First-principles data

Task: estimate the transition-state theory on r2SCAN+rVV10 result for the reaction Si-O + H2O → Si-OH + H-O of one molecule with one Si-O bond in methyl-terminated OSG (SiCOH) with Me/Si ≈ 0.33 (Si30C10O55H30 cell) (at one 1.64 Å bond picked for a low transition state, with the attacked Si bonded to 3 O and 1 C, and the leaving O to 2 Si at an angle of 124° to the bond) (remark: not checked against measurements; the glass is a bond-switching model; no tunnelling or back reaction).
Answer: pre-exponential factor including the ZPE term at 900 °C (log10 of the value in s⁻¹) 11.6

Task: estimate the transition-state theory on r2SCAN+rVV10 result for the reaction B-C + HF → B-F + H-C of one molecule with one B-C bond in a-SiBCN containing 8 at.% H (Si28B24N54C8H10 cell) (at one 1.55 Å bond picked for a low transition state, with the attacked B bonded to 2 N and 1 C, and the leaving C to 3 B and 1 Si at angles of 93°, 99° and 105° to the bond) (remark: not checked against measurements; the glass is a bond-switching model; no tunnelling or back reaction).
Answer: pre-exponential factor including the ZPE term at 25 °C (log10 of the value in s⁻¹) 13.9, pre-exponential factor including the ZPE term at 400 °C (log10 of the value in s⁻¹) 12.9 and pre-exponential factor including the ZPE term at 900 °C (log10 of the value in s⁻¹) 12.7

Task: estimate the transition-state theory on r2SCAN+rVV10 result for the reaction Si-O + H2 → Si-H + H-O of one molecule with one Si-O bond in vitreous SiO2 (at one 1.65 Å bond picked for a low transition state, with the attacked Si bonded to 4 O, and the leaving O to 2 Si at an angle of 157° to the bond) (remark: not checked against measurements; a learned potential made the glass; no tunnelling or back reaction).
Answer: pre-exponential factor including the ZPE term at 25 °C (log10 of the value in s⁻¹) 11.7, lg k at 400 °C (rate constant k in s⁻¹, reactant molecule already beside the bond) -2.6, log10 of the reaction rate per bond in s⁻¹ at 400 °C, in equilibrium with the gas at 1 bar -8.5, pre-exponential factor including the ZPE term at 400 °C (log10 of the value in s⁻¹) 11.5, lg k at 900 °C (rate constant k in s⁻¹, reactant molecule already beside the bond) 3.3 and log10 of the reaction rate per bond in s⁻¹ at 900 °C, in equilibrium with the gas at 1 bar -2.0

Q: What does transition-state theory on r2SCAN+rVV10 give for the reaction Si-CH3 + CH3OH → Si-OCH3 + CH4 of one molecule with one Si-CH3 bond in a-SiCN:H with 39 at.% H (modeled as Si36N22C28H54) (at one 1.86 Å bond picked as typical, with the attacked Si bonded to 3 N and 1 C, and the leaving C to 3 H and 1 Si at angles of 109°, 112° and 113° to the bond) (remark: not checked against measurements; the glass is a bond-switching model; no tunnelling or back reaction)?
A: The pre-exponential factor including the ZPE term at 25 °C (log10 of the value in s⁻¹) is 12.6, the lg k at 400 °C (rate constant k in s⁻¹, reactant molecule already beside the bond) is -5.9, the log10 of the reaction rate per bond in s⁻¹ at 400 °C, in equilibrium with the gas at 1 bar is -8.5, the pre-exponential factor including the ZPE term at 400 °C (log10 of the value in s⁻¹) is 11.5, the lg k at 900 °C (rate constant k in s⁻¹, reactant molecule already beside the bond) is 1.2 and the log10 of the reaction rate per bond in s⁻¹ at 900 °C, in equilibrium with the gas at 1 bar is -2.9.

Task: estimate the transition-state theory on r2SCAN+rVV10 result for the reaction Si-O + NH3 → Si-NH2 + H-O of one molecule with one Si-O bond in 7 at.% F-doped silica glass (SiOF) modeled as Si36F8O68 (at one 1.62 Å bond picked as typical, with the attacked Si bonded to 4 O, and the leaving O to 2 Si at an angle of 141° to the bond) (remark: not checked against measurements; the glass is a bond-switching model; no tunnelling or back reaction).
Answer: pre-exponential factor including the ZPE term at 900 °C (log10 of the value in s⁻¹) 10.5

Q: What does transition-state theory on r2SCAN+rVV10 give for the reaction Si-O + H2 → Si-H + H-O of one molecule with one Si-O bond in organosilicate glass (SiCOH) in porous form (methyl:Si = 2:3, cell formula Si27C18O45H54) (at one 1.64 Å bond picked for a low transition state and for a low product, with the attacked Si bonded to 3 O and 1 C, and the leaving O to 2 Si at an angle of 128° to the bond) (remark: not checked against measurements; the glass is a bond-switching model; no tunnelling or back reaction)?
A: The pre-exponential factor including the ZPE term at 25 °C (log10 of the value in s⁻¹) is 12.0, the lg k at 400 °C (rate constant k in s⁻¹, reactant molecule already beside the bond) is -6.4, the log10 of the reaction rate per bond in s⁻¹ at 400 °C, in equilibrium with the gas at 1 bar is -12.4, the pre-exponential factor including the ZPE term at 400 °C (log10 of the value in s⁻¹) is 11.8, the lg k at 900 °C (rate constant k in s⁻¹, reactant molecule already beside the bond) is 1.2 and the log10 of the reaction rate per bond in s⁻¹ at 900 °C, in equilibrium with the gas at 1 bar is -4.3.

Q: What does transition-state theory on r2SCAN+rVV10 give for the reaction Si-O + HF → Si-F + H-O of one molecule with one Si-O bond in amorphous SiO_x (x = 1.75) in a supercell of composition Si40O70 (at one 1.65 Å bond picked for a low transition state, with the attacked Si bonded to 3 O and 1 Si, and the leaving O to 2 Si at an angle of 135° to the bond) (remark: not checked against measurements; the glass is a bond-switching model; no tunnelling or back reaction)?
A: The pre-exponential factor including the ZPE term at 900 °C (log10 of the value in s⁻¹) is 12.7.

Task: estimate the transition-state theory on r2SCAN+rVV10 result for the reaction Si-C + HF → Si-F + H-C of one molecule with one Si-C bond in amorphous organosilicate dielectric (SiCOH) with a CH2 bridge fraction of 0.25 (model composition Si32C16O48H32) (at one 1.87 Å bond picked for a low product, with the attacked Si bonded to 2 O and 2 C, and the leaving C to 2 H and 2 Si at angles of 107°, 111° and 116° to the bond) (remark: not checked against measurements; the glass is a bond-switching model; no tunnelling or back reaction).
Answer: pre-exponential factor including the ZPE term at 900 °C (log10 of the value in s⁻¹) 12.6